We ran SevenNet-0 (machine-learned potential) on Ir2NiSn (P4/mmm) and found that its K_0 is 208 GPa.
We ran rVV10 on C2H6Cl2STe (P21) and found that its K_0 is 13 GPa.
When BaMgO2 (P4/mmm) is calculated with LDA, the K_0 is 101 GPa.
We ran PET-OMat-S (machine-learned potential) on In3Ga2P2As3 (Imm2) and found that its K_0 is 56 GPa.